Computed values

compound  symmetry  case  method  theoretical band gap [eV]
Ti2GeO6  C2/c  (001) surface, 10.1 Å film  HSE06  4.58
W<sub>3</sub>Nb<sub>4</sub>  Cm  (010) face, 8.0 Å thick  r2SCAN  0.00
KMnVF6  P312  (11-20) surface, 8.2 Å film  HISS  4.54
Ni<sub>3</sub>RhSe<sub>8</sub>  P-3m1  2D sheet, 2L  HSE06+D3(BJ)  0.00
In2Al3P5  R3m  (11-20) surface, 8.0 Å film  HSE06  2.02
AgNiZr<sub>4</sub>  P4/mcc  (101) face, 6.2 Å thick  BEEF-vdW  0.00
NiCoZr<sub>2</sub>Sb<sub>2</sub>  I-42d  (110) face, 6.4 Å thick  r2SCAN  0.00
V<sub>2</sub>Nb<sub>2</sub>CN<sub>3</sub>  P3m1  -  HSE06  0.00
MgZr5ScSn  Amm2  -  HISS  0.00
RhCo2Al3  P4/mmm  (110) surface, 4.1 Å film  HSEsol  0.00
TcCs<sub>2</sub>Br<sub>4</sub>I<sub>2</sub>  I4/mmm  (100) face, 7.8 Å thick  rev-vdW-DF2  0.00
RhClI<sub>2</sub>  C2/m  2D sheet, 2L  HSE06+D3  2.25
InPdPtCa  F-43m  -  HSE06  0.00
GaNiSc<sub>2</sub>  -  thin (110)-oriented layer, thickness t ≈ 9 Å (ordered-cell indices)  PBEsol  0.00
TaZr<sub>2</sub>Se<sub>6</sub>  R-3  -  vdW-DF2  0.00
YZn2Ga2  P4/nmm  (100) surface, 4.1 Å film  HSE06  0.00
InAg<sub>2</sub>  Pnma  (001) face, 13.2 Å thick  HISS  0.00
Al<sub>2</sub>Cs<sub>2</sub>P<sub>2</sub>S  C2/m  (010) face, 9.9 Å thick  HSE06  2.31
IrFe<sub>5</sub>  P4/mmm  -  HSE06  0.00
SnGeSeTe  R3m  -  HSE06@PBE  0.63
Pb<sub>3</sub>SSe<sub>2</sub>  C2/m  -  rVV10  0.27
AgPt<sub>5</sub>  P4/mmm  (110) face, 7.8 Å thick  HSE06  0.00
Pd<sub>4</sub>P  I4<sub>1</sub>/a  -  PBEsol  0.00
Ga<sub>2</sub>Pt<sub>2</sub>Rh  P-3m1  (0001) face, 10.4 Å thick  mTASK  0.00